We ran r²SCAN on an O atom (bonded to 2 Ga and 1 Zn; 2.65 Å from the defect) at interstitial H (charge -1; as H on metal; nearest metals Zn at 1.7 Å, Zn at 1.8 Å, Ga at 3.0 Å, Ga at 3.0 Å and Zn at 3.2 Å) in amorphous InGaZnO4 (remark: not checked against measurements; a learned potential made the glass; usually not the lowest form at this charge; without the cell's charged background, about 0.2 eV higher per unit of positive charge; with the core hole its sign may differ) and found that its O 1s BE shift (initial state only) vs. mean O BE of the defect-free film is 0.21 eV and its change in the atom's initial-state O 1s binding energy on introducing the defect is -0.20 eV.
We ran r²SCAN molecular dynamics on the recoil ejection of Ge from the surface of clean Si0.5Ge0.5(100)-p(2×2) surface with buckled dimers (kick along the outward normal to the Ge atom, which has 1 Ge-Ge and 2 Ge-Si bonds to the surface and lies 0.01 Å below the highest atom, 1.22 nm² cell at 0 K, one trajectory after a recoil of 7.778 eV) and found that its perpendicular kinetic energy E_⊥ of Ge at 13.09 fs is 6.91 eV, its perpendicular kinetic energy E_⊥ of Ge at 24.03 fs is 5.54 eV, its perpendicular kinetic energy E_⊥ of Ge at 39.16 fs is 3.84 eV, its perpendicular kinetic energy E_⊥ of Ge at 57.35 fs is 2.63 eV, its perpendicular kinetic energy E_⊥ of Ge at 74.98 fs is 1.96 eV and its perpendicular kinetic energy E_⊥ of Ge at 98.53 fs is 1.36 eV.
We ran optB88-vdW on rev-vdW-DF2 geometries on an ordered monolayer of the carboxylic acid C19H38O2 (R-COOH → RCOO* + ½ H2, R = octadecyl) on bare Cu(111) (5.21 molecules per nm², 2 per cell) (remark: not checked against measurements; noisy by about 0.05 eV) and found that its work function of the bare surface is 5.11 eV.
We ran ωB97M-V//ωB97X-D3(BJ) on gaseous RuH(CO)3⁻ (anion of: tricarbonylhydridoruthenium) and found that its 2S+1 (ground state) is 1.
We ran optB88-vdW//rev-vdW-DF2 on dissociation of adsorbed TiBr into adsorbed Ti and adsorbed Br on N/Ti-terminated TiN(100) (remark: the same calculation in rev-vdW-DF2 missed its lab check; the top lies below the separated reactants or products) and found that its activation energy (E_a) relative to the adsorbed reactant state is 0.95 eV.
When chlorine at the [1-10] tilt Σ3 (112) symmetric coincidence-site-lattice grain boundary in BCC Mo (area per solute atom of 0.73 nm²) is calculated with PBEsol (remark: only its sign in r2SCAN was checked against measurements), the Rice-Wang change in work of separation per solute atom, solute at its most stable site on either fracture surface (negative if embrittling) is -5.46 eV.
We ran r²SCAN on Pt (Fm-3m) (in shear on (110) along [001], other stresses relaxed) (remark: a lower, probably false magnetic state was set aside) and found that its shear modulus G at small strain is 51 GPa.
When the gas-phase ion-pair formation e⁻ + CH2FCH=CH2 → CH2FCHCH⁺ (rearranged) + H⁻ + e⁻ (parent molecule: 3-fluoropropene) is calculated with PBE0-D3(BJ)//ωB97X-D3(BJ) (remark: not checked against measurements), the thermodynamic threshold energy at 0 K is 11.96 eV.
We ran optB88-vdW on rev-vdW-DF2 geometries on an ordered monolayer of the alkyne C20H38 (R-C≡CH → RCC* + ½ H2, R = octadecyl) on bare Au(111) (4.58 molecules per nm², 1 per cell) (remark: not checked against measurements; without the herringbone reconstruction) and found that its grafting energy per molecule from the vapour onto the ungrafted surface (favourable when negative) is -1.84 eV.
When the gas-phase dissociation C5Me5⁻ → C9H12 (SMILES CC1=C(C)C(C)=C(C)[C]1) + CH3⁻ (parent molecule: pentamethylcyclopentadienyl radical) is calculated with ωB97M-V//ωB97X-D3(BJ) (remark: not checked against measurements), the dissociation energy D_0 is 5.75 eV.
When perovskite SrTiO3 with 2 Na substituting for Sr and 1 O vacancy per 4 formula units (lowest-energy configuration found, relaxed to zero stress, space group Cm) is calculated with r²SCAN+rVV10 (remark: not checked against measurements), the O character of the VBM is 0.98, the normalized projection of the CBM onto Ti atoms is 0.94 and the normalized projection of the CBM onto O atoms is 0.05.
When the reaction SiH4(g) + H* → SiH3* + H2(g) (exchange with a surface group; the molecule's Si atom gives one of its own H atoms to the leaving group, and takes the surface's) at a surface Si atom on hydrogen-covered silicon (001)-2×1 surface with its in-plane lattice parameter changed by +1.5% (2.44 nm² surface cell) is calculated with r²SCAN+rVV10, the interatomic distance of the newly created Si-Si bond in the reaction product is 2.34 Å and the d(Si-H) of the new bond, product is 1.49 Å.
When planar-constrained hexagonal h-GaN with 25% of the cations replaced by Mg and 25% by Si (zero stress, one Ga24Mg12Si12N48 special quasirandom structure (SQS)) is calculated with LDA (remark: not checked against measurements), the energy above the wurtzite phase is 377.6 meV per formula unit.
We ran optB88-vdW//rev-vdW-DF2 on CH2C on CsCl-type RuSi(110) terminated by both Ru and Si (remark: the same calculation in rev-vdW-DF2 missed its lab check) and found that its energy of formation from CH4(g) and H2(g) is 2.19 eV.
When free-standing monolayer SnSe (puckered) is calculated with rev-vdW-DF2 (remark: such values missed their lab check), the valence band maximum vs. vacuum is -4.53 eV.
We ran r²SCAN on a freestanding nanowire (growth direction [100], diameter 0.79 nm) of Mo3Al (Pm-3n) (Al4Mo12 per period, 16 atoms in total) (remark: magnetic here, unlike the bulk, perhaps spuriously; another spin state competes) and found that its density of states at the Fermi level is 0.674 states/(eV atom).
When wurtzite-structure GaN containing 25 at.% magnesium and 12.5 at.% niobium relative to total cations (zero stress, one Ga30Mg12Nb6N48 special quasirandom structure (SQS)) is calculated with r²SCAN+rVV10 (remark: not checked against measurements), the open-circuit LA velocity along c, v_L^D is 7.26 km/s.
We ran r²SCAN+rVV10//rev-vdW-DF2 on atomic H adlayer on Si-terminated Mo3Si(110) (surface cell area 1.35 nm²) (remark: not checked against measurements; the surface itself rearranges; at best metastable in rev-vdW-DF2) and found that its mean energy of formation per adsorbate from H2(g) at 23.6 per nm² is -0.09 eV.
We ran HSE06 on r²SCAN+rVV10 geometries on GaN with 25% cation-site Sc doping in the layered-hexagonal (h-BN-type) phase, layers held planar (zero stress, one Ga36Sc12N48 special quasirandom structure (SQS)) (remark: this method missed its lab check) and found that its computed band gap (counting any defect levels) is 2.8 eV.
We ran PW6B95-D3(BJ)//ωB97X-D3(BJ) on the gas-phase protolysis Cu(Me-amd) + HCOOH → Cu(HCOO) + HMe-amd (HMe-amd: N,N'-dimethylacetamidine, Me-amd: N,N'-dimethylacetamidinate) (remark: the same calculation in ωB97M-V missed its lab check on transition metals' reaction enthalpies) and found that its heat of reaction ΔH at 298 K is -33.6 kJ/mol.
When a C_O center in MgO (Fm-3m) (charge state +4, C relaxed off-center, resembling an interstitial–vacancy pair, free-carrier scattering neglected) is calculated with HSE06 (partly with r²SCAN force constants) + T-matrix and Boltzmann transport (remark: the same calculation in r2SCAN missed its lab check on dopants that give free carriers; the defect's scattering is probably a little low), the κ_L at 300 K with 1 × 10¹⁷ defects/cm³ is 54.8 W/mK, the lattice thermal conductivity (LTC) with 1 × 10^18 defects/cm^3 at T = 300 K is 54.4 W/mK, the 300 K lattice thermal conductivity at a defect density of 1E19 cm-3 is 50.5 W/mK, the phonon thermal conductivity at 300 K and a defect density of 1 × 10²⁰ cm⁻³ is 33.0 W/mK and the lattice thermal conductivity at 300 K for a defect concentration of 1 × 10²¹ cm⁻³ is 12.9 W/mK.
When an isolated pair of neutral Si and Ni atoms (lowest electronic state found, classical scattering by the repulsive part of the potential, by centre-of-mass energy) is calculated with scalar-relativistic MP2 (remark: not checked against measurements; less sure, as one determinant describes the pair poorly; far from CCSD(T), as second order isn't enough), the momentum-transport cross section for collisions at 100 eV is 2.79 Å², the momentum-transport cross section for collisions at 300 eV is 1.73 Å², the momentum-transport cross section for collisions at 1000 eV is 0.864 Å² and the momentum-transport cross section for collisions at 3000 eV is 0.400 Å².
When a surface Ru atom (bonded to 6 Al and 4 Ru, and to 2 Cl of the adsorbate; 0.2 Å above the adsorbate-free surface's top heavy atom) beside reacted SnCl4 (split into Cl2Sn (on Ru) and 2 × Cl (on Al and Ru)) on bare RuAl(110) (coverage 1.00 per nm²) is calculated with RPBE ΔSCF on r²SCAN+rVV10 geometries (remark: its lab check passed, but had no case like this; its calibration, in a metal, may not carry over; other products may be lower), the Ru 3d5/2 core-electron binding energy (CEBE) from E_F on a scale anchored to one measured line is 278.89 eV.
We ran HISS on oxygen vacancy in amorphous Ga–Zn–O (Ga:Zn = 2:1) (E_F at CBM, ½O2 as reference state, 168-atom structure no. 3) (remark: a learned potential made the glass; not checked against measurements) and found that its lowest defect formation energy over all sites, charge state +2 is 4.12 eV and its lowest defect formation energy over all sites, charge state 0 is 3.36 eV.
When the (Cl_O–N_O) defect complex in monoclinic ZrO2 (P2_1/c) (charge +3, at a 3-fold site of O, C1 symmetry, local vibrational mode: the only one, mainly a stretch of O-N) is calculated with r²SCAN (remark: its lab check passed, but had no case like this), the harmonic ¹⁴N → ¹⁵N isotope shift for the defect N atom is -18.6 cm^-1 and the harmonic isotopic shift on replacing ¹⁶O with ¹⁸O at a site 1.38 Å from the defect's N is -24.7 cm^-1.
We ran r²SCAN+rVV10 on trimethylaluminium adsorbed on a full inhibitor layer of acetic acid (bound by AcOH → C2H3O2* + ½ H2; 7.4 per nm²), less one molecule per cell, on pristine W(110) (1.48 nm² supercell) (remark: a better pose may have been missed; the inhibitors move aside, over an unknown barrier) and found that its d_min(C_molecule–W_surface) is 2.67 Å, its shortest Al–O distance between the molecule and an inhibitor (Al in the molecule, O in the inhibitor) is 1.94 Å, its h(Al) of the precursor above the uppermost heavy atom of the unperturbed layer is -0.3 Å and its net Bader charge on the adsorbed molecule is 0.10 e.
When an extra Sn atom in hydrogenated amorphous silicon carbonitride (SiCN:H) with 39% H (charge 0, mean over cells' lowest sites) is calculated with r²SCAN (remark: not checked against measurements; the glass is a bond-switching model), the solution energy with bulk tin as the reference state is 1.25 eV and the solution energy (atomic Sn reference) is -1.88 eV.
We ran r²SCAN on a Co_B center in c-BAs (total spin moment of 2 μB in the 0 charge state and 3 μB in the -1 charge state) (remark: this method missed its lab check) and found that its (0/-1) CTL above the VBM is 0.37 eV and its (0/-1) CTL below the CBM is 1.01 eV.
When the reaction MoCl5 → MoCl4* + Cl* at a full inhibitor layer of butanethiol (bound by BuSH + OH* → C4H9S* + H2O; 4.1 per nm²), less one molecule per cell, on amorphous MoO3 with 4.1 OH per nm² (a model of molybdenum's native oxide) (1.46 nm² cell, gas at 10 Pa) is calculated with transition-state theory on rev-vdW-DF2//r²SCAN+rVV10 (remark: not checked against measurements; a product has no bond to the surface, and might desorb; a structure isn't fully relaxed; a surface atom is drawn up, over an unknown barrier; from a constrained structure, not a true saddle; may be too low, as electrons probably enter the slab's coarsely sampled conduction band; one patch of a glass that a learned potential made; the product can fall back, so it assumes a further step that takes 1 s; with estimated vibrations), the log10(net TOF / s⁻¹) at 250 °C, without competing reactions is -0.9, the log10(net TOF / s⁻¹) at 400 °C, without competing reactions is -3.0 and the log10(net TOF / s⁻¹) at 550 °C, without competing reactions is -5.0.
When an O atom (bonded to 2 In and 1 Ga at 1.84 to 2.13 Å) in amorphous oxide with a metal composition of In:Ga:Zn = 2:1:1 (quenched structure 5, no defects) is calculated with HSE06 on r²SCAN geometries (remark: such values missed their lab check; a learned potential made the glass), the ¹⁷O C_Q is 4.68 MHz.
We ran PBEsol on tetragonal (P42/nmc) ZrO2 with La on 6.25% of the cation sites, Ce on 3.12% of the cation sites and compensating vacancies on 1.56% of the O sites (stress-free, one quasi-random Zr29La2CeO63 cell) (remark: not checked against measurements) and found that its pseudocubic short-axis length is 5.118 Å, its intermediate pseudocubic lattice constant is 5.134 Å and its longest pseudocubic lattice constant is 5.185 Å.
We ran scalar-relativistic Hartree-Fock on an isolated pair of neutral Ne and Rh atoms (lowest electronic state found, head-on collision, by centre-of-mass energy) (remark: not checked against measurements) and found that its distance of closest approach r_0 at E = 1000 eV is 0.482 Å and its distance of closest approach r_0 at E = 3000 eV is 0.3156 Å.